First-principles data

| Compound | Symmetry | Functional | Result |
|---|---|---|---|
| monoclinic strontium orthotellurate | P2_1/c, no. 14 | perturbation theory for the dielectric response (r2SCAN) | high-frequency dielectric constant ε_∞ used in the polaron model 3.40 |
| orthorhombic K2ZnGe2O6 | C222_1, no. 20 | perturbation theory for the dielectric response (r2SCAN) | high-frequency dielectric constant ε_∞ used in the polaron model 2.83 |
| monoclinic LaCuSe2 | P2_1/c, no. 14 | r2SCAN | high-frequency dielectric constant ε_∞ used in the polaron model 9.28; total (electronic + ionic) dielectric constant used for polaron modeling 19.1; mean longitudinal optical phonon energy ħω_LO 22 meV |